DFT results

1. trigonal MoRuIrO6 (P-3m1, trigonal), at 6 GPa: r2SCAN density of states within about 0.4 eV of the Fermi level 0.264 states/eV per atom, spin polarisation near the Fermi level -8.24 %, largest spin moment on one atom 1.770 μB
2. trigonal PtTl2F6 (P-3m1, trigonal): PET-MAD-S 1.6 (machine-learned potential) (remark: without LO-TO splitting) highest zone-center phonon 559 cm-1
3. tetragonal Ba2SrTlO (P4/mmm, tetragonal): MACE-MPA-0 (machine-learned potential) (remark: without LO-TO splitting) highest zone-center phonon 189 cm-1
4. rhombohedral Hf2GaC (R3m, rhombohedral), at 4 GPa: PBEsol (remark: doubtful: the average over energy may be far from the value at the Fermi level itself, and can even change the other way) density of states within about 0.2 eV of the Fermi level 0.277 states/eV per atom
5. monoclinic SnSi2O6 (C2, monoclinic): SevenNet-l3i5 (machine-learned potential) volume 14.8 Å³/atom
6. tetragonal Hf7Mo (P4/mmm, tetragonal): LDA volume 19.9 Å³/atom
7. rhombohedral CoCrF6 (R-3, rhombohedral): r2SCAN lattice constant a 4.897 Å, lattice constant c 13.25 Å, density 4.072 g/cm³, mean distance to the nearest neighbour 1.885 Å
8. orthorhombic Fe2B3 (Cmcm, orthorhombic): r2SCAN density of states within about 0.2 eV of the Fermi level 0.468 states/eV per atom, spin polarisation near the Fermi level -15.98 %, shear modulus (Hill average) 116.8 GPa, Young's modulus (Hill average) 288.0 GPa, largest spin moment on one atom 2.381 μB, Poisson's ratio (Hill average) 0.233